First-principles data

Within r2SCAN meta-GGA, the point defect V(N)^{×} (site 6 of 7) in trigonal Ga2Al6N7P in P3m1 (48 atoms per supercell) is found to have a DOS near EF (about ±0.4 eV) of 0.102 states/eV per atom.